DFT results

Task: estimate the DFT-PBEsol result for TaNbRu2Co2 (Imm2).
Answer: lowest optical phonon at the zone centre (negative if imaginary) -120.7 cm⁻¹

Task: estimate the DFT-PBEsol result for BaPdZn3 (Pm-3m).
Answer: lowest optical phonon at the zone centre (negative if imaginary) -34.24 cm⁻¹

Task: estimate the MACE-MPA-0 (machine-learned potential) result for In4GaN5 (R-3m).
Answer: lowest optical phonon at the zone centre (negative if imaginary) 45.06 cm⁻¹

Task: estimate the SevenNet-0+D3(BJ) (machine-learned potential) result for Ga4InAs2Sb3 (Imm2).
Answer: lowest optical phonon at the zone centre (negative if imaginary) 35.59 cm⁻¹

Task: estimate the PET-OMat-S (machine-learned potential) result for Fe6CoSi7 (P4/mmm).
Answer: lowest optical phonon at the zone centre (negative if imaginary) 68.50 cm⁻¹

Q: What does SevenNet-l3i5 (machine-learned potential) give for LiAlSn2O6 (Pmm2)?
A: The lowest optical phonon at the zone centre (negative if imaginary) is -276.6 cm⁻¹.

Task: estimate the PET-MAD-S 1.6 (machine-learned potential) result for Ba2Pt2Pd2As3 (I-4m2).
Answer: lowest optical phonon at the zone centre (negative if imaginary) 52.65 cm⁻¹

Task: estimate the MACE-MPA-0 (machine-learned potential) result for Fe6PtPd (Fm-3m).
Answer: lowest optical phonon at the zone centre (negative if imaginary) 82.95 cm⁻¹

Task: estimate the PET-OMat-S (machine-learned potential) result for Sr2NiO3I (P4/nmm).
Answer: lowest optical phonon at the zone centre (negative if imaginary) 29.49 cm⁻¹

Q: What does PET-OMat-S (machine-learned potential) give for CaIr2Al7 (I4/mmm)?
A: The lowest optical phonon at the zone centre (negative if imaginary) is 71.92 cm⁻¹.

Q: What does PET-OMAD-S (machine-learned potential) give for MgCd2ZnTe4 (Pmm2)?
A: The lowest optical phonon at the zone centre (negative if imaginary) is 34.58 cm⁻¹.

Q: What does PET-MAD-S 1.6 (machine-learned potential) give for Cd3Hg4SSe6 (Cm)?
A: The lowest optical phonon at the zone centre (negative if imaginary) is 18.66 cm⁻¹.

Task: estimate the GAM result for In4BP4Sb (Imm2).
Answer: lowest optical phonon at the zone centre (negative if imaginary) -171.6 cm⁻¹

Task: estimate the rev-vdW-DF2 result for TiPtO4 (C2/m).
Answer: lowest optical phonon at the zone centre (negative if imaginary) -121.8 cm⁻¹

Task: estimate the HSE06+D3(BJ) result for C8H12O4 (P-1) (at 8 GPa).
Answer: lowest optical phonon at the zone centre (negative if imaginary) 102.4 cm⁻¹

Task: estimate the PET-MAD-S 1.6 (machine-learned potential) result for Cs2ZnSi (Cmcm).
Answer: lowest optical phonon at the zone centre (negative if imaginary) 39.32 cm⁻¹

Task: estimate the SevenNet-0+D3(BJ) (machine-learned potential) result for C12H11Cl3CoN6 (P-1) (at 0.5 GPa).
Answer: lowest optical phonon at the zone centre (negative if imaginary) 30.73 cm⁻¹

Q: What does PET-OMat-S (machine-learned potential) give for Y3Pd3CdIn2 (Amm2)?
A: The lowest optical phonon at the zone centre (negative if imaginary) is 72.47 cm⁻¹.

Task: estimate the PET-MAD-S 1.6 (machine-learned potential) result for Y3RuGa3Ge2 (P-62m).
Answer: lowest optical phonon at the zone centre (negative if imaginary) 111.1 cm⁻¹

Task: estimate the PET-OMat-S (machine-learned potential) result for Y2Mn3CoSi4 (P-4m2).
Answer: lowest optical phonon at the zone centre (negative if imaginary) 118.7 cm⁻¹

Task: estimate the DFT-r2SCAN result for Mn2FeRh2CoAl2 (P-4m2) (remark: doubtful: the run may have ended in a false, metastable or unconverged electronic or spin state).
Answer: lowest optical phonon at the zone centre (negative if imaginary) -402.4 cm⁻¹

Task: estimate the PET-OMat-S (machine-learned potential) result for BiInSb2Te6 (Imm2).
Answer: lowest optical phonon at the zone centre (negative if imaginary) 15.58 cm⁻¹

Q: What does SevenNet-0 (machine-learned potential) give for Y4CoCuS2 (Amm2)?
A: The lowest optical phonon at the zone centre (negative if imaginary) is 53.53 cm⁻¹.

Task: estimate the SevenNet-l3i5 (machine-learned potential) result for Ag12AuIn3 (P4/mmm).
Answer: lowest optical phonon at the zone centre (negative if imaginary) 21.51 cm⁻¹